Computed values

According to PET-OMat-S+D3(BJ) (machine-learned potential), layered hexagonal AlN(10-10) (P63/mmc) (14.3 Å slab) has a specific surface energy of 2.33 J/m2.